Q: What does r²SCAN+rVV10 give for a free-standing (001) film of 4 cation layers cut from polar orthorhombic (Pca21) HfO2 (polar axis c, in-plane lattice relaxed, with areas as cut, bare, faces named by its polarization as cut) (remark: not checked against measurements; the film left that phase as it relaxed, and what it became depends on the search)?
A: The layer-resolved ECoN, cation layer 1 from the positive (P+) polar surface is 5.0, the layer-resolved ECoN, cation layer 2 from the positive (P+) polar surface is 5.8, the layer-resolved ECoN, cation layer 3 from the positive (P+) polar surface is 5.8 and the layer-resolved ECoN, cation layer 4 from the positive (P+) polar surface is 5.0.

Q: What does r²SCAN+rVV10 give for a freestanding (011)-oriented ZrO<sub>2</sub> thin film 8 cation layers thick, cut from the ferroelectric orthorhombic Pca2_1 phase (biaxially strained by +1.5%, positive and negative faces capped with OH⁻ and H⁺ respectively, 1 of each per 39 Å² cell, polar axis [001]) (remark: not checked against measurements)?
A: The layer-resolved ECoN, cation layer 1 from the positive (P+) polar surface is 5.6, the layer-resolved ECoN, cation layer 2 from the positive (P+) polar surface is 6.5, the layer-resolved ECoN, cation layer 3 from the positive (P+) polar surface is 6.7, the layer-resolved ECoN, cation layer 4 from the positive (P+) polar surface is 6.6, the layer-resolved ECoN, cation layer 5 from the positive (P+) polar surface is 6.6 and the layer-resolved ECoN, cation layer 6 from the positive (P+) polar surface is 6.5.